Calculated properties

Zr2AgAl (space group I4/mmm) by HSE06 (remark: doubtful: it includes the strain energy of another functional's geometry) → formation energy per atom -0.23 eV per atom